First-principles data

Cs3NaU2Te6 in C2/m
functional: r2SCAN+rVV10
EFG V_zz (Na): 0.18 ×10²¹ V/m²
Na-site field-gradient asymmetry parameter: 0.69
absolute value of eQV_zz/h at the sodium nucleus: 0.453 MHz
position of the highest-frequency peak in the sodium NQR spectrum: 0.244 MHz

C9H12N4O in P-1
functional: r2SCAN+rVV10
EFG V_zz (O): -11.9 ×10²¹ V/m²
O-site field-gradient asymmetry parameter: 0.88
absolute value of eQV_zz/h at the oxygen nucleus: 7.35 MHz
position of the highest-frequency peak in the oxygen NQR spectrum: 1.98 MHz

SrPd3Al5 in Cmcm
functional: r²SCAN
4d-projected local density of states at the Fermi level per eV per strontium atom: 0.46
4d-projected local density of states at the Fermi level per eV per palladium atom: 0.17
3p-projected local density of states at the Fermi level per eV per aluminum atom: 0.35

BaAgIn3 in I4mm
functional: r²SCAN
perceptual lightness L*: 79
redness (a*): 4
CIELAB yellow-blue coordinate b*: -2
C*_ab: 5

MgZrPtCu in F-43m
functional: r²SCAN
4d-projected local density of states at the Fermi level per eV per zirconium atom: 1.37
5d-projected local density of states at the Fermi level per eV per platinum atom: 0.23
3d-projected local density of states at the Fermi level per eV per copper atom: 0.20

TbPS in Pnma
functional: r²SCAN
m_h* along a: 1.1 m0
hole effective mass along b: 1.3 m0
m*_h,∥c: 1.5 m0

Y6RhSe3S2 in C2/m
functional: r²SCAN
ε_2^inter(3 eV): 5.6
ε_2^inter(5 eV): 6.1

LiCo2TeO6 in P1
functional: r2SCAN+U shifted to the HSE06 gap
refractive index at 589 nm in a direction 56° from the a axis: 2.36
n(589 nm) at 37° from the b axis: 2.44
refractive index at 31° from [001] at a wavelength of 589 nm: 3.06